{"compound": "(11-20) Zn2CdSTe2 surface", "space_group": "P3m1, trigonal", "system": "6.4 Å thin film", "method": "PBEsol+D3(BJ)", "ionization energy [eV]": 5.5}
{"compound": "PtRb2C4N4", "space_group": "C2/c, monoclinic", "system": "B at the C position (site 2 of 2), 1/16 substitution", "method": "DFT-r2SCAN", "remark": "doubtful: the cell isn't fully relaxed", "net spin moment of the cell [μB]": 1, "largest spin moment on one atom [μB]": 0.382}
{"compound": "PrMn2Ge2", "space_group": "I4/mmm", "system": "(100) surface, 3.9 Å film", "method": "PET-OMat-S (machine-learned potential)", "surface energy [J/m2]": 1.4}
{"compound": "V2Mg2O7", "space_group": "C2/c, monoclinic", "system": "neutral O vacancy (site 3 of 4), supercell of 44 atoms", "method": "DFT-r2SCAN", "calculated widest gap near the Fermi level [eV]": 2.070, "calculated gap between filled and empty levels [eV]": 0.305}
{"compound": "(11-20) ZnHgMg2S4 surface", "space_group": "P3m1, trigonal", "system": "4.0 Å thin film", "method": "DFT-HSE06", "calculated smallest direct gap [eV]": 3.657}
{"compound": "Ti3S5Te", "space_group": "P3m1, trigonal", "system": "neutral O at an interstitial site, 36-atom supercell, elemental reference states", "method": "HSE06+D3(BJ)", "remark": "doubtful: it includes the strain energy of another functional's geometry", "formation energy [eV]": -0.6}
{"compound": "AlIrMo", "system": "(001) thin film, approximately 11 Å in thickness, {10-10}-oriented in the parent hexagonal frame, ruthenium in place of the outermost aluminum", "method": "DFT-HSE06", "remark": "doubtful", "work function [eV]": 5.0}
{"compound": "In5PAs2Sb2", "space_group": "Imm2, orthorhombic", "system": "Al at the In position (next to 2 P and 2 Sb), doped with 20% aluminum", "method": "DFT-r2SCAN", "lattice constant a [Å]": 4.339, "lattice constant b [Å]": 21.84, "lattice constant c [Å]": 6.162, "mean distance from the doped site to its 4 nearest neighbours [Å]": 2.570, "change in volume per atom [%]": -4.060}
{"compound": "Mn2W", "space_group": "Fd-3m, cubic", "method": "DFT-PBEsol", "density of states within about 0.4 eV of the Fermi level [states/eV per atom]": 1.269}
{"compound": "Ge7Si9", "space_group": "Cm", "system": "P substituting for Si (site 7 of 9), 11.1% P", "method": "DFT-HSE06", "calculated widest gap near the Fermi level [eV]": 0.495, "calculated gap between filled and empty levels [eV]": 0.000}
{"compound": "PrGeSi", "space_group": "Imma, orthorhombic", "method": "rMS-RPBEl", "remark": "doubtful: it includes the strain energy of another functional's geometry", "formation energy [eV/atom]": -0.7}
{"compound": "w-BN", "system": "As at the B position, 1/36 substitution", "method": "GFN1-xTB (tight binding)", "remark": "doubtful", "calculated widest gap near the Fermi level [eV]": 3.922, "experiment": "undoped BN (phase not stated): band gap 6.4 eV (300 K, indirect)"}
{"compound": "La5Mg6Sr", "system": "(001) thin film, film thickness ~8 Å, {110}-oriented with respect to the parent cubic axes, Lu in place of the outermost La", "method": "WC", "work function [eV]": 3.4}
{"compound": "(110) Pd3CoFe2 surface", "space_group": "P4/mmm, tetragonal", "system": "5.6 Å thin film", "method": "HSE12s", "remark": "doubtful: it includes the strain energy of another functional's geometry", "surface energy [J/m2]": 1.5}
{"compound": "Al3Cu2Ni", "space_group": "P4/mmm, tetragonal", "system": "Co at the Cu position, 1/8 substitution", "method": "DFT-PBEsol", "substitution energy [eV]": -1.1}
{"compound": "LaCa4", "space_group": "R-3m, rhombohedral", "method": "PET-OMat-S (machine-learned potential)", "remark": "without LO-TO splitting", "highest zone-center phonon frequency [cm-1]": 144}